Calculated properties

With DFT (r2SCAN), we obtain for an In atom (bonded to 5 O; 2.88 Å from the defect) at an O vacancy holding two H (charge +2; as one H on metal and a hydroxyl; the missing O was bonded to 1 In and 2 Zn; nearest metals Zn at 1.9 Å, Zn at 2.0 Å, In at 2.2 Å, Zn at 2.7 Å and Zn at 3.1 Å) in a-In–Ga–Zn–O with cation ratio In:Ga:Zn = 5:1:6 (remark: such values missed their lab check, which had only other elements; a learned potential made the glass) a nuclear quadrupole interaction constant C_Q(¹¹⁵In) of 283 MHz and an EFG asymmetry parameter η of 0.26. With DFT (r2SCAN), we obtain for an In atom (bonded to 5 O; 3.88 Å from the defect) at an O vacancy holding one H (charge +1; as H on metal; the missing O was bonded to 1 In and 2 Zn; nearest metals Zn at 1.9 Å, In at 1.9 Å, Zn at 2.4 Å, In at 3.4 Å and In at 3.5 Å) in a-InZnO (In:Zn = 2:1) (remark: such values missed their lab check, which had only other elements; a learned potential made the glass) a nuclear quadrupole interaction constant C_Q(¹¹⁵In) of -203 MHz and an EFG asymmetry parameter η of 0.58. With HSE06 on r²SCAN geometries, we obtain for an In atom (bonded to 6 O at 2.13 to 2.28 Å) in a-InGaO (In:Ga = 1:1) (pristine structure from quench run 7) (remark: such values missed their lab check, which had only other elements; a learned potential made the glass) a nuclear quadrupole interaction constant C_Q(¹¹⁵In) of 136 MHz. Calculations on an In atom (bonded to 6 O; 3.93 Å from the defect) at an O vacancy (charge 0; the missing O was bonded to 2 In and 1 Ga; nearest metals In at 1.6 Å, Ga at 1.8 Å, In at 2.7 Å, Ga at 3.0 Å and Ga at 3.3 Å) in a-InGaO (In:Ga = 1:2) with LAK on r²SCAN geometries (remark: such values missed their lab check, which had only other elements; a learned potential made the glass) yield a nuclear quadrupole interaction constant C_Q(¹¹⁵In) of -179 MHz.